DFT results

HSE12s+SOC predicts that YNi2Al2 (space group I4/mmm) has a density of electronic states g(E) within roughly 0.2 eV on either side of the Fermi level of 0.514 states/eV per atom.
DFT (r2SCAN) gives the (100) surface of Sr2In3Bi2 intermetallic (space group C2/m, monoclinic) (11.2 Å thick film) a density of electronic states g(E) within roughly 0.2 eV on either side of the Fermi level of 0.440 states/eV per atom.